{"compound": "MnIr2Zn", "space_group": "Fm-3m", "method": "r2SCAN meta-GGA", "CIE L*": 80, "CIELAB a* (+ red, − green)": 1, "CIELAB b*": 0.00, "C*": 1}
{"compound": "Ag2CuSnSe3S", "space_group": "Cm, #8", "method": "r²SCAN+rVV10", "CIE L*": 53, "CIELAB a* (+ red, − green)": 7, "CIELAB b*": 4, "C*": 8}
{"compound": "BaCa2Au3", "space_group": "Cmmm, #65", "method": "r2SCAN meta-GGA", "CIE L*": 69, "CIELAB a* (+ red, − green)": 16, "CIELAB b*": 15, "C*": 21}
{"compound": "YCuAuSi2", "space_group": "I-4m2, #119", "method": "r2SCAN meta-GGA", "CIE L*": 74, "CIELAB a* (+ red, − green)": 5, "CIELAB b*": -1, "C*": 5}